Computed values

We ran BEEF-vdW on a neutral vacancy on the Zr sublattice (15-fold site) in Zr₃ZnN [No. 63] (pure-element reservoirs, 30-atom supercell) (remark: doubtful: it includes the strain energy of another functional's geometry) and found that its formation energy E_f is 3.19 eV.

We ran r²SCAN on a neutral Ni-on-Cu antisite defect in Ni₅CuGe₂ [No. 55] (pure-element reservoirs, 32-atom supercell) and found that its formation energy E_f is -0.40 eV.

We ran r²SCAN+SOC on a neutral Ga-on-Sb antisite defect in In₂GaAsSb₂ [No. 119] (pure-element reservoirs, 30-atom supercell) (remark: doubtful: it includes the strain energy of another functional's geometry) and found that its formation energy E_f is 1.39 eV.

When a neutral vacancy on the Ge sublattice in GeSi₇ [No. 31] (32-atom host supercell, Si-rich regime) is calculated with GGA-PBEsol, the formation energy E_f is 2.96 eV.

We ran r²SCAN on a neutral vacancy on the Zn sublattice in GdZnAsO [No. 129] (pure-element reservoirs, 32-atom supercell) (remark: doubtful) and found that its formation energy E_f is 1.26 eV.

When a neutral Cu-on-Ni antisite defect (next to 3 Cu and 9 Ni) in Ni₃Cu [No. 12] (36-atom host supercell, Cu-rich regime) is calculated with r²SCAN, the formation energy E_f is 0.19 eV.

We ran PET-OMat-S (machine-learned potential) on a neutral Te vacancy (site 1 of 4) in SnGe6Se3Te4 [Cm] (42-atom cell, from the pure elements) (remark: doubtful: it includes the strain energy of another functional's geometry) and found that its formation energy E_f is 2.03 eV.

When a neutral vacancy on the Ga sublattice (site 2 of 3) in Ga₃BN₂As₂ [No. 8] (pure-element reservoirs, 32-atom supercell) is calculated with r²SCAN, the formation energy E_f is 2.61 eV.